B2N4Sr3 (Pm-3m, #221) | r2SCAN | atomic volume 16.5 A^3/atom
Nb6S8V (P2/m, #10) | r2SCAN | atomic volume 16.4 A^3/atom